Computed values

| Formula | Case | Theory | Remark | Apparent reaction barrier measured from the isolated neutral site and gaseous H<sub>2</sub> [eV] | Energy of the reaction-path end point relative to the neutral site and H<sub>2</sub> at infinite separation [eV] |
|---|---|---|---|---|---|
| oxygen vacancy close to the interface between amorphous SiO<sub>2</sub> and (-201) β-Ga<sub>2</sub>O<sub>3</sub> | 1.7 Å into the β-Ga2O3 from interface 1, total charge 0, reaction: the O vacancy + H2 → 2 H on its cations | r2SCAN+rVV10 | one path at one site in one model; not checked against measurements | 2.02 | 0.08 |